## Ca₃Y₂O₆ in C2/m
r²SCAN results
mean atomic volume: 15.0 Å^3/atom

## NpOBr in P4/nmm
r²SCAN results
mean atomic volume: 21.2 Å^3/atom

## Ba₄Sc₂Si₂O₁₁ in R3̄m
r²SCAN results
calculated band-gap energy: 4.66 eV

## Li₂BaI₄ in P4/nbm
HSE06 results
calculated minimum direct band gap: 4.98 eV